Calculations on the reaction NH2* + H* → NH* + H2(g) (elimination from an adsorbed fragment; the group's H leaves with the other site's H) at two neighbouring top atoms (Al-NH2 and Al-H) on H-terminated AlN(0001) apart from the reaction site (0.75 ML H coverage, 1.00 nm² surface cell) with transition-state theory on RPBE//r²SCAN+rVV10 (remark: not checked against measurements; the surface rearranged as it relaxed) yield a log10 k (k in s⁻¹) at 1100 °C of 8.4, a log10 k (k in s⁻¹) at 1350 °C of 9.2 and a log10 k (k in s⁻¹) at 1600 °C of 9.7.
Calculations on the reaction Ge2H6(g) → GeH3* + GeH3* (dissociative adsorption) at the two atoms of one dimer (bare Ge and bare Ge) on otherwise H-covered Si0.5Ge0.5(001)-2×1, strained to the lattice of Si (−2.0%) (2.36 nm² cell) with transition-state theory on r²SCAN+rVV10 (remark: this method missed its lab check on barriers; one random arrangement of the alloy) yield a log10 k_ads→TS (k in s⁻¹) at 800 °C of 8.0 and a log10 k_ads→TS (k in s⁻¹) at 1000 °C of 8.6.
Calculations on the reaction Si-H* + MoO2Cl2 → Si-MoO2Cl* + HCl (ligand exchange on a hydrogen-ended surface) on Si(110), with one H on each top Si atom (1.25 nm² cell) with transition-state theory on rev-vdW-DF2//r²SCAN+rVV10 (remark: not checked against measurements) yield a log10 k_ads→TS (k in s⁻¹) at 300 °C of -2.7 and a log10 k_ads→TS (k in s⁻¹) at 400 °C of -0.5.
With transition-state theory on rev-vdW-DF2//r²SCAN+rVV10, we obtain for the reaction Cl* + H* → HCl(g) (recombinative desorption) at neighbouring atoms of two dimers in one row (Si-Cl and Si-H) on H-terminated Si(001)-(2×1) apart from the reaction site, with one Sb atom in the nearest equivalent top-layer site not bonded to the reaction site (H-free Sb, 2.36 nm² cell) (remark: r2SCAN+rVV10 missed its lab check on barriers; the products lie above the transition state) a log10 k (k in s⁻¹) at 400 °C of -6.4, a log10 k (k in s⁻¹) at 600 °C of -1.7, a log10 k (k in s⁻¹) at 800 °C of 1.3 and a log10 k (k in s⁻¹) at 1000 °C of 3.3.
Calculations on the reaction O-SiMe3* + H2O2 → O-SiMe2(OMe)* + H2O (oxidant's insertion; following O-H* + SiMe3(NMe2) → O-SiMe3* + HNMe2; the grafted Si is bonded to one O of the surface) on silanol-terminated SiO2(101) in the α-cristobalite structure, αOH = 4.9 OH/nm² (single silanols only) (in-plane supercell area 1.63 nm²) with transition-state theory on rev-vdW-DF2//r²SCAN+rVV10 (remark: not checked against measurements) yield a log10 k_ads→TS (k in s⁻¹) at 300 °C of 1.8 and a log10 k_ads→TS (k in s⁻¹) at 400 °C of 3.2.
With transition-state theory on RPBE//r²SCAN+rVV10, we obtain for the reaction O-H* + (O)2TiCl2* → (O)3TiCl* + HCl (later ligand exchange; following O-H* + TiCl4 → O-TiCl3* + HCl and then O-H* + O-TiCl3* → (O)2TiCl2* + HCl; the grafted Ti is bonded to two O of the surface) on hydroxylated anatase TiO2(001), with 4.7 terminal OH per nm² (1.28 nm² cell) (remark: r2SCAN+rVV10 missed its lab check on barriers; may be largely strain) a log10 k (k in s⁻¹) at 100 °C of -5.7, a log10 k (k in s⁻¹) at 200 °C of -2.1, a log10 k (k in s⁻¹) at 300 °C of 0.3 and a log10 k (k in s⁻¹) at 400 °C of 1.9.
With transition-state theory on RPBE//r²SCAN+rVV10, we obtain for the etch step (*N)2(*NH)Si(NH2) + HF(g) + HF(g) → (*N)2(*NH)SiF + HF(g) + NH3(g) (HF replacing NH2, with a second HF as the proton's relay) on β-Si3N4(0001) with 6.0 NH2 and 6.0 NH per nm² (1.50 nm² cell) (remark: r2SCAN+rVV10 missed its lab check on barriers; a higher saddle may lie on the way; the saddle covers only a later part of the step) a log10 k (k in s⁻¹) at 25 °C, starting from an intermediate of -10.3, a log10 k (k in s⁻¹) at 250 °C, starting from an intermediate of -0.4 and a log10 k (k in s⁻¹) at 600 °C, starting from an intermediate of 4.9.
Calculations on the reaction O-H* + InMe3 → O-InMe2* + CH4 (first ligand exchange) on hydroxylated ZnO (wurtzite) (0001), 5.6 bridging OH/nm^2 (in-plane supercell area 1.08 nm²) with transition-state theory on r²SCAN+rVV10 (remark: this method missed its lab check on barriers; the polar slab has an unscreened field) yield a log10 k_ads→TS (k in s⁻¹) at 100 °C of 3.7, a log10 k_ads→TS (k in s⁻¹) at 200 °C of 5.6, a log10 k_ads→TS (k in s⁻¹) at 300 °C of 6.9 and a log10 k_ads→TS (k in s⁻¹) at 400 °C of 7.8.
With transition-state theory on HSE06-D3(BJ)//r²SCAN+rVV10, we obtain for the reaction O-H* + O-MoF5* → (O)2MoF4* + HF (later ligand exchange; following O-H* + MoF6 → O-MoF5* + HF; the grafted Mo is bonded to one O and one OH of the surface) on amorphous InGaZnO4 with 6.9 OH per nm² (1.16 nm² cell) (remark: r2SCAN+rVV10 missed its lab check on barriers; one patch of a glass that a learned potential made) a log10 k (k in s⁻¹) at 100 °C of 1.5, a log10 k (k in s⁻¹) at 200 °C of 4.0, a log10 k (k in s⁻¹) at 300 °C of 5.6 and a log10 k (k in s⁻¹) at 400 °C of 6.7.
Calculations on the etch step (*Ge)3GeF + HF(g) + HF(g) → (*Ge)2GeF2 + *GeH + HF(g) (HF breaking the Ge-Ge back bond, with a second HF as the proton's relay) on Ge(111), with one H on each top Ge atom (1.25 nm² cell) with transition-state theory on HSE06-D3(BJ)//r²SCAN+rVV10 with a ωB97M-V cluster correction (remark: r2SCAN+rVV10 missed its lab check on barriers) yield a log10 of the elementary-step rate constant in s⁻¹ from the adsorbed state at T = 25 °C of -26.4, a log10 of the elementary-step rate constant in s⁻¹ from the adsorbed state at T = 250 °C of -9.8 and a log10 of the elementary-step rate constant in s⁻¹ from the adsorbed state at T = 600 °C of -1.0.
With transition-state theory on HSE06-D3(BJ)//r²SCAN+rVV10, we obtain for the ligand transfer F* + Si(CH3)4 → CH3* + SiF(CH3)3, which hands CH3 to the added Hf atom (originally bonded to 6 F) on HfF4(100) with one added HfF4 unit (1.52 nm² cell) (remark: r2SCAN+rVV10 missed its lab check on barriers) a log10 k_ads→TS (s⁻¹) at 150 °C, adsorbed state as reactant of -6.2, a log10 k_ads→TS (s⁻¹) at 250 °C, adsorbed state as reactant of -2.7 and a log10 k_ads→TS (s⁻¹) at 350 °C, adsorbed state as reactant of -0.3.
Calculations on the etch step *WF5 + *F → WF6(g) (the W is an adatom, and takes F from the terrace) on W(110) whose terrace holds 8.0 F atoms per nm² (1.13 nm² slab cell) with transition-state theory on rev-vdW-DF2//r²SCAN+rVV10 (remark: not checked against measurements; a higher saddle may lie on the way; the products lie above the transition state) yield a log10 k for crossing the barrier at 25 °C (k in s⁻¹) of -13.8, a log10 k for crossing the barrier at 250 °C (k in s⁻¹) of -2.6 and a log10 k for crossing the barrier at 600 °C (k in s⁻¹) of 3.4.
With transition-state theory on RPBE//r²SCAN+rVV10, we obtain for the reaction O-H* + HfCl4 → O-HfCl3* + HCl (first ligand exchange) on hydroxylated (010) surface of β-Ga2O3 with terminal and bridging OH densities of 5.8 and 5.8 nm⁻², respectively (in-plane supercell area 1.37 nm²) (remark: r2SCAN+rVV10 missed its lab check on barriers; a higher saddle may lie on the way; the products lie above the transition state) a log10 k_ads→TS (k in s⁻¹) at 100 °C of -6.4, a log10 k_ads→TS (k in s⁻¹) at 200 °C of -2.2, a log10 k_ads→TS (k in s⁻¹) at 300 °C of 0.5 and a log10 k_ads→TS (k in s⁻¹) at 400 °C of 2.4.
With transition-state theory on RPBE//r²SCAN+rVV10, we obtain for the reaction H* + H* → H2(g) (recombinative desorption) at neighbouring atoms of two dimers in one row (Si-H and C-H) on Si(001)-(2×1)-H surface (in-plane supercell area 2.36 nm²) (remark: r2SCAN+rVV10 missed its lab check on barriers) a log10 k (k in s⁻¹) at 400 °C of -7.6, a log10 k (k in s⁻¹) at 600 °C of -2.7, a log10 k (k in s⁻¹) at 800 °C of 0.3 and a log10 k (k in s⁻¹) at 1000 °C of 2.5.
Calculations on the reaction SiH2* → SiH* + H* (decomposition of an adsorbed fragment; the group's H moves to a surface Si atom that is bonded to its site) bridging neighbouring atoms of two dimers in one row (Si and Si) on otherwise adsorbate-free Si(001) 2×1 surface with one P atom in the subsurface directly under the adsorption site (in-plane supercell area 2.36 nm²) with transition-state theory on HSE06-D3(BJ)//r²SCAN+rVV10 (remark: r2SCAN+rVV10 missed its lab check on barriers) yield a log10 k (k in s⁻¹) at 400 °C of 5.9, a log10 k (k in s⁻¹) at 600 °C of 7.5, a log10 k (k in s⁻¹) at 800 °C of 8.6 and a log10 k (k in s⁻¹) at 1000 °C of 9.3.
Calculations on the etch step *RuCl + *Cl → RuCl2(g) (the Ru is an adatom, and takes Cl from the terrace) on Ru(0001) whose terrace holds 6.0 Cl atoms per nm² (1.01 nm² slab cell) with transition-state theory on rev-vdW-DF2//r²SCAN+rVV10 (remark: not checked against measurements; its electronic state is in doubt; the products lie above the transition state) yield a log10 k for crossing the barrier at 25 °C (k in s⁻¹) of 9.8, a log10 k for crossing the barrier at 250 °C (k in s⁻¹) of 11.1 and a log10 k for crossing the barrier at 600 °C (k in s⁻¹) of 11.8.